Calculated properties

formula & system & theory & remark & interlayer binding energy (in AbbA BaaB stacking) [meV/Å²] \\
\hline
antiparallel bilayer of GaSe-type AlS sliding from AbbA BaaB to AbbA CbbC stacking & sites labeled bottom to top, uppercase for anions and lowercase for cations & LDA & not checked against measurements; the LDA lacks long-range dispersion & 8.09 \\